Calculated properties

Within DFT-r2SCAN, the CaLa2ZrO6 (010) surface (space group P21/c, monoclinic) is found to have a specific surface energy of 1.09 J/m2.